GGA-PBEsol gives rutile TiO2 with 2 N for O and 1 O vacancy in 16 formula units (lowest arrangement found, stress-free, space group Cm, the ideal rutile cell's axes a ≤ b) (remark: not checked against measurements; undoped rutile TiO2 comes out much too soft; includes local shifts around the defects) a mean polar off-centring of titanium along the a axis of 0.033 Å, an average polar displacement of Ti along b of 0.033 Å and an avg. Ti polar shift ∥ c of 0.040 Å. LDA predicts that rutile-phase TiO$_2$ with 1 substitutional Hf on the Ti sublattice per 8-formula-unit supercell ((110) film clamped to the lattice of IrO2, space group Cm, the ideal rutile cell's axes a ≤ b) (remark: not checked against measurements; functionals give different space groups; for one orientation of the dopants; undoped rutile TiO2 comes out much too soft; includes local shifts around the defects) has a mean polar off-centring of titanium along the a axis of 0.006 Å, an average polar displacement of Ti along b of 0.006 Å and an avg. Ti polar shift ∥ c of 0.133 Å. r²SCAN+rVV10 predicts that perovskite BaTiO$_3$ with 7 Ba replaced by Ca in a supercell of 8 formula units (one quasi-random cell, stress-free, space group Pm, pseudocubic axes a ≤ b ≤ c) (remark: not checked against measurements; includes local shifts around the defects) has a mean polar off-centring of titanium along the a axis of 0.000 Å, an average polar displacement of Ti along b of 0.124 Å and an avg. Ti polar shift ∥ c of 0.105 Å. LDA predicts that perovskite-phase SrTiO$_3$ with La occupying 4 of the Sr sites and Ga occupying 4 of the Ti sites in 8 formula units (one quasi-random cell, stress-free, space group P1, pseudocubic axes a ≤ b ≤ c) (remark: not checked against measurements; omits the quantum motion that keeps real SrTiO3 non-polar; includes local shifts around the defects) has a mean polar off-centring of titanium along the a axis of 0.012 Å, an average polar displacement of Ti along b of 0.010 Å and an avg. Ti polar shift ∥ c of 0.011 Å. LDA predicts that perovskite CaTiO$_3$ with 6 Ti replaced by Hf in a supercell of 8 formula units (one quasi-random cell, stress-free, space group P1, pseudocubic axes a ≤ b ≤ c) (remark: not checked against measurements; includes local shifts around the defects) has a mean polar off-centring of titanium along the a axis of 0.013 Å, an average polar displacement of Ti along b of 0.001 Å and an avg. Ti polar shift ∥ c of 0.118 Å. LDA predicts that perovskite CaTiO$_3$ with 3 Ti replaced by Hf in a supercell of 8 formula units (one quasi-random cell, stress-free, space group P1, pseudocubic axes a ≤ b ≤ c) (remark: not checked against measurements; includes local shifts around the defects) has a mean polar off-centring of titanium along the a axis of 0.040 Å, an average polar displacement of Ti along b of 0.022 Å and an avg. Ti polar shift ∥ c of 0.030 Å. r²SCAN+rVV10 predicts that perovskite SrTiO$_3$ with 1 Sr replaced by Ba in a supercell of 4 formula units ((001) film at -3% biaxial strain, space group Cmm2, pseudocubic axes a ≤ b) (remark: not checked against measurements; for one orientation of the dopants; omits the quantum motion that keeps real SrTiO3 non-polar; includes local shifts around the defects) has a mean polar off-centring of titanium along the a axis of 0.000 Å, an average polar displacement of Ti along b of 0.000 Å and an avg. Ti polar shift ∥ c of 0.184 Å. GGA-PBEsol gives the perovskite polymorph of BaTiO$_3$ ((001) film at 0% biaxial strain, space group R3m, pseudocubic axes a ≤ b) (remark: not checked against measurements) a mean polar off-centring of titanium along the a axis of 0.101 Å, an average polar displacement of Ti along b of 0.101 Å and an avg. Ti polar shift ∥ c of 0.103 Å.